Computed values

* the reaction O2* → 2 O* on Ru(10-15) precovered with 1.2 dmpd per nm², 1.69 nm² cell, dmpd: 2,4-dimethylpentadienyl: harmonic transition-state theory on optB88-vdW//rev-vdW-DF2 (remark: the same calculation in rev-vdW-DF2 missed its lab check on clean surfaces' barriers; any barrier to entering the layer is left out) log10 of the reactive sticking probability at 300 °C, assuming no blocking by the layer 0.0
* decomposition of surface-bound HCHO to surface-bound CH2 and O on Mo(110) with 2.9 coadsorbed (CH3)3CN per nm², surface cell area 1.75 nm²: harmonic transition-state theory on RPBE//rev-vdW-DF2 (remark: any barrier to entering the layer is left out) log10 of the reactive sticking probability at 300 °C, assuming no blocking by the layer 0.0
* reaction Rh(C2H4)2(acac)* → Rh(C2H4)(acac)* + C2H4* on Rh(211) precovered with 7.9 NH per nm², 1.78 nm² cell, acac: acetylacetonate: harmonic transition-state theory on RPBE//rev-vdW-DF2 (remark: a lower path, on which other bonds change too, may exist; may be too fast, as any rise to the separated fragments isn't counted) log10 of the reactive sticking probability at 300 °C, assuming no blocking by the layer -23.7
* the reaction Al(CH3)2Cl* → Al(CH3)2* + Cl* on Al-terminated RuAl(100) precovered with 2.5 acac per nm², 1.61 nm² cell, acac: acetylacetonate: harmonic transition-state theory on r²SCAN+rVV10//rev-vdW-DF2 (remark: the same calculation in rev-vdW-DF2 missed its lab check on clean surfaces' barriers; the saddle has no imaginary mode on a rigid slab; any barrier to entering the layer is left out; may be too fast, as any rise to the separated fragments isn't counted) log10 of the reactive sticking probability at 300 °C, assuming no blocking by the layer 0.0
* N2H4* → 2 NH2* on Cp-precovered Ir(211) (1.6 Cp/nm²), surface cell area 1.82 nm²: harmonic transition-state theory on optB88-vdW//rev-vdW-DF2 (remark: the same calculation in rev-vdW-DF2 missed its lab check on clean surfaces' barriers; any barrier to entering the layer is left out) log10 of the reactive sticking probability at 300 °C, assuming no blocking by the layer 0.0
* AlI3* → AlI2* + I* on a RhAl(110) slab (Al/Rh-terminated) with a preadsorbed I coverage of 4.9 nm⁻², surface cell area 1.01 nm²: harmonic transition-state theory on RPBE//rev-vdW-DF2 (remark: the barrier may be too high, as the path starts above the reactants' lowest state; any barrier to entering the layer is left out; no saddle, and the path may rise further; may be too fast, as any rise to the separated fragments isn't counted) log10 of the reactive sticking probability at 300 °C, assuming no blocking by the layer -22.0
* reaction Si2Cl6* → 2 SiCl3* on Co/Si-terminated CoSi(100) precovered with 1.9 (EtCp) per nm², surface cell area 1.56 nm²: harmonic transition-state theory on RPBE//rev-vdW-DF2 (remark: the barrier may be far too high, as the top wasn't joined to the reactant; no saddle, as the path falls straight to the products; may be too fast, as any rise to the separated fragments isn't counted) log10 of the reactive sticking probability at 300 °C, assuming no blocking by the layer -26.2
* dissociation of adsorbed Al(C2H5)3 into adsorbed Al(C2H5)2 and C2H5 on the Al/Sc-terminated Al3Sc(111) surface bearing 2.5 cyclopentadienyl (Cp) per nm², surface cell area 2.03 nm²: harmonic transition-state theory on rev-vdW-DF2 (remark: this method missed its lab check on clean surfaces' barriers; any barrier to entering the layer is left out; may be too fast, as any rise to the separated fragments isn't counted) log10 of the reactive sticking probability at 300 °C, assuming no blocking by the layer -1.5